Simulation summary

SiF3N(CH3)2(a) → SiF2N(CH3)2(a) + F(a) on the Si-terminated (111) face of CoSi2 / optB88-vdW//rev-vdW-DF2 (remark: the same calculation in rev-vdW-DF2 missed its lab check; the saddle is mainly another motion than the bond's breaking) / intrinsic activation energy of the surface step, from the adsorbed reactant: 0.55 eV / apparent activation energy relative to the gas-phase reactant: -0.07 eV
fluorine-terminated silicon (111) with one Si-F bond per top-layer atom, etch step (*Si)3SiF + H2O(g) → (*Si)2SiF(OH) + *SiH (H2O breaking the Si-Si back bond), computational cell spanning 1.15 nm² in the surface plane / transition-state theory on HSE06-D3(BJ)//r2SCAN+rVV10 with a ωB97M-V cluster correction (remark: r2SCAN+rVV10 missed its lab check on barriers) / log10 reaction rate (s⁻¹ per free site, from gas, 1 Torr, 25 °C): -19.5 / log10 reaction rate (s⁻¹ per free site, from gas, 1 Torr, 250 °C): -10.2 / log10 reaction rate (s⁻¹ per free site, from gas, 1 Torr, 600 °C): -5.1 / base-10 logarithm of the first-order rate constant in s⁻¹ for reaction of the adsorbed reactant at 25 °C: -13.1 / base-10 logarithm of the first-order rate constant in s⁻¹ for reaction of the adsorbed reactant at 250 °C: -2.6
reaction Mo(NH3)(Cp)* → Mo(Cp)* + NH3* on Mo/N-terminated β-Mo2N(001) / harmonic transition-state theory on optB88-vdW//rev-vdW-DF2 (remark: the same calculation in rev-vdW-DF2 missed its lab check on barriers; the program warned about an electronic state) / 300 °C reverse rate constant per site at unit coverages, log10(k/s⁻¹): 5.6
(101)-oriented α-cristobalite SiO2 with a single-silanol surface concentration of 4.9 × 10¹⁴ cm⁻², surface O atom (bonded to Si, and to Mo of the adsorbate; 0.4 Å below the adsorbate-free surface's top heavy atom) beside the adsorbed product of the step O-Mo(NtBu)2(NMe2)* → O-Mo(NtBu)(NMe2)(NH)* + Me2C=CH2 (earlier: Mo(NtBu)2(NMe2)2 binds at O-H and loses NMe2 as HNMe2), surface concentration Γ = 0.61 nm⁻² / r2SCAN on r2SCAN+rVV10 geometries (remark: the product may have lower forms) / Bader atomic charge q(O) in the electronic ground state: -1.42 e / net Bader charge of the core-ionized oxygen atom, core-hole charge included: -0.84 e
substoichiometric polar Pca2_1 Hf0.5Zr0.5O2 with uncompensated oxygen vacancies occupying 3.12% of the O sublattice, ε_biax = 0%, (111) film, one Hf16Zr16O62 SQS, monodomain, axes: 1 long, 3 along P (P = 0 in fluorite) / DFT-PBEsol (remark: not checked against measurements) / C11: 373 GPa / C22: 370 GPa / C33: 338 GPa / C23: 121 GPa / C13: 114 GPa / C12: 151 GPa
monoclinic (P21/c) ZrO2 with Ti on 12.5% of the cation sites, clamped to the polar phase's (111) plane at 0% biaxial strain, in its own lowest orientation, one quasi-random Zr28Ti4O64 cell / r2SCAN+rVV10 (remark: not checked against measurements; the monoclinic phase is strongly distorted) / mean static k value at fixed strain: 30.6 / strain-clamped static permittivity along the film normal, long axis at ~55° and twofold axis at ~55° to the normal, normal within its acute angle: 27.9 / mean optical dielectric constant: 5.05 / smallest principal component of the clamped static dielectric tensor: 18.5 / intermediate principal value of the clamped static dielectric tensor: 31.1 / largest principal static dielectric constant at fixed strain: 42.1
C54 titanium disilicide (Fddd, no. 70), He_i center, at the energy minimum of the migration path / DFT-PBEsol (remark: a rival form or path lies close; not checked against measurements) / lowest eigenvalue of the elastic dipole tensor (positive for lattice expansion): 6.8 eV / median of the three elastic dipole tensor eigenvalues (positive when the crystal tends to expand): 9.2 eV / largest principal value of the elastic dipole tensor (positive for lattice expansion): 11.8 eV
bare Mo(110), reaction [C6H5O]* + MoCl5 → Cl* + [C6H5O]MoCl4* at a full inhibitor layer of phenol (bound by phenol → C6H5O* + ½ H2; 2.6 per nm²), 1.54 nm² cell, gas at 10 Pa / transition-state theory on rev-vdW-DF2//r2SCAN+rVV10 (remark: not checked against measurements; each molecule is taken to wait as the bound ion; the adsorbed precursor is ionized, so this holds only at about one per cell; with estimated vibrations) / log k (base 10, k in s⁻¹) for the surface reaction from the adsorbed state at 400 °C: 5.1
interfacial nitrogen interstitial in coincidence-matched CoSi2(111)/Ti(0001) with the CoSi2 slab terminated by Si, 0.86 nm² of interface per solute atom, supercell with 7:12 surface cells, rotation angle 10.9°, in-plane strains in Ti of -2.2% and -2.2% / DFT-PBEsol (remark: the same calculation in r2SCAN missed its lab check; an idealized interface, with no sites tried inside the Ti; the partner has distorted; the fracture surfaces are metastable; the interface was relaxed in a higher electronic state; the conductor would break within itself first) / change in ideal work of separation per segregant atom, Rice-Wang thermodynamic model, segregant on the CoSi2 fracture surface (negative if embrittling): 4.47 eV
polar orthorhombic (Pca21) ZrO2 with Si on 6.25% of the cation sites, (001) film at -3% biaxial strain, one quasi-random Zr30Si2O64 cell, single domain, axis 1 the long one and 3 along the polarization as counted from fluorite / DFT-PBEsol (remark: not checked against measurements) / piezoelectric modulus e31: -0.48 C/m² / piezoelectric modulus e32: -1.86 C/m² / piezoelectric modulus e15: 0.08 C/m² / piezoelectric modulus e24: 0.93 C/m²
baddeleyite-type hafnium(IV) oxide, (Lu_Hf + Si_Hf) complex, charge -1, C1 symmetry, local vibrational mode: the 2nd highest of 2, mainly a stretch of O-Si / DFT-r2SCAN (remark: its lab check passed, but had no case like this; may lie within the host's longitudinal optical band) / isotopic shift Δν in the harmonic approximation (³⁰Si relative to ²⁸Si at the Si atom of the defect): -6.5 cm-1 / ¹⁶O → ¹⁸O isotope shift of the harmonic frequency for an O atom 1.66 Å from the defect Si atom: -23.0 cm-1
zinc-blende AlN doped with 18.8% Ca on the cation sublattice and compensated by 6.25% vacancies on the N sublattice, zero pressure, one Al39Ca9N45 SQS / HSE06 on r2SCAN+rVV10 geometries (remark: not checked against measurements) / ΔE vs. wurtzite (B4): 149.1 meV per formula unit
CH3CH2CHCH2* on Ir(111) / rev-vdW-DF2 (remark: this method missed its lab check on binding energies) / ΔG of adsorption at 200 °C and a pressure of 10 Pa, harmonic adsorbate model: -0.07 eV / ΔG of adsorption at 300 °C and a pressure of 10 Pa, harmonic adsorbate model: 0.20 eV / ΔG of adsorption at 400 °C and a pressure of 10 Pa, harmonic adsorbate model: 0.47 eV
the reaction SiH2Cl* → SiHCl* + H* on W(110) / optB88-vdW//rev-vdW-DF2 (remark: not checked against measurements) / reaction energy at infinite separation of the adsorbed species: -0.38 eV
gas-phase reaction HfF4(NH3) → HfF4 + NH3 / a collision-limit estimate on ωB97M-V//PBE0-D3(BJ) (remark: not checked against measurements) / upper bound on log10(k∞/s⁻¹) at 200 °C: 5.7 / upper bound on log10(k∞/s⁻¹) at 300 °C: 7.6 / upper bound on log10(k∞/s⁻¹) at 400 °C: 8.9
In4AsP3 (P-43m), Sn on P's site, an ordered alloy / r2SCAN+rVV10 / nearest-neighbor Sn-In distance (charge state +1): 2.80 Å / distance of the Sn atom from the lattice site, charge +1: 0.01 Å / nearest-neighbor Sn-In distance (charge state 0): 2.74 Å / distance of the Sn atom from the lattice site, charge 0: 0.03 Å / nearest-neighbor Sn-In distance (charge state -1): 2.70 Å / distance of the Sn atom from the lattice site, charge -1: 0.00 Å